First-principles data

Crystal, Space group, Method, Reflectance (450 nm) [%], Reflectance (550 nm) [%], Reflectance (633 nm) [%], Reflectance (650 nm) [%]
Y4GaTe2S, P2/m, r2SCAN+rVV10, 29, 30, 34, 35
Sc₃Ir₇B₂, Cmmm, r2SCAN, 53, 50, 51, 52
BaSrIrCu, R3m, r2SCAN+rVV10, 45, 39, 40, 41
HfRh₆Ga₅, Cmmm, r2SCAN, 47, 46, 46, 46
Ag₂SbAsS₄, Imma, r2SCAN, 57, 57, 55, 54
Y3Ir2In4, P-6, r2SCAN, 49, 50, 52, 51
Y₂ScGaN, P4/mmm, r2SCAN, 49, 52, 57, 55
Y₄MgRu₂Ag, R3̄m, r2SCAN, 45, 49, 48, 50
La₂IrPt₃Sb₄, P4̄m2, r2SCAN, 45, 48, 49, 51
Ti₃GeN, Cmcm, r2SCAN, 45, 47, 52, 53
Pd8Bi2Se, Immm, r2SCAN, 46, 53, 59, 59
Ba₃Y₃ScSe₈, R3̄m, r2SCAN+rVV10, 18, 13, 11, 10
CaPd₂Au, P4/mmm, r2SCAN, 49, 50, 53, 53
L10 silver antimony telluride, -, r2SCAN+rVV10, 61, 81, 84, 85
LiLaTl2, Fm-3m, r2SCAN, 62, 57, 63, 64
Hf₄Ru₅Al, P4/mmm, r2SCAN, 46, 48, 51, 52
SrPdPtBi₂, P2₁/m, r2SCAN+rVV10, 36, 44, 53, 55
YRhGa, Pnma, r2SCAN, 49, 51, 49, 50
Ba2Zn2Bi3, Cmcm, r2SCAN+rVV10, 50, 50, 52, 51
Ba3CaSn3, Cmcm, r2SCAN, 44, 48, 48, 47
PtAl, C2/m, r2SCAN, 48, 50, 48, 48
BaSr₂CaRh, P4/mmm, r2SCAN, 55, 46, 46, 46
Nb₃VRu₂, Cmmm, r2SCAN, 58, 63, 63, 63
Cs₃Tl₂MgBr₉, P3̄m1, r2SCAN+rVV10, 10, 11, 13, 13
CuZnS₂, P4̄m2, r2SCAN, 6, 8, 21, 30
V₅MoRu₄, P4/mmm, r2SCAN, 63, 60, 61, 61
copper(III) oxide (Cu₂O₃), Cmmm, r2SCAN, 45, 44, 45, 46
BaAgTe2, P4/nmm, r2SCAN+rVV10, 29, 19, 13, 13
Ag₅Au, P6̄2m, r2SCAN, 79, 90, 92, 92
Li₂Sn, Cmcm, r2SCAN, 56, 60, 56, 55
SrPd₂In, R3̄m, r2SCAN, 46, 53, 51, 50
Mg₂NiP, Amm2, r2SCAN, 40, 46, 53, 55